InGaScAlO₆ in R3, under uniaxial strain of +3% in the [0001] direction by GGA-PBE → average electron effective mass 0.33 m0